Calculations on a Zn atom (bonded to 4 O; 3.61 Å from the defect) at interstitial H (charge +1; as a hydroxyl; nearest metals Zn at 2.4 Å, Zn at 2.5 Å, Ga at 2.6 Å, In at 2.8 Å and Zn at 2.8 Å) in non-crystalline InGaZnO4 formed by cooling at 270 kelvin per picosecond with HSE06 on r2SCAN geometries (remark: such values missed their lab check; a learned potential made the glass; includes a lasting rearrangement of the glass) yield a quadrupole coupling C_Q of ⁶⁷Zn of 15.6 MHz.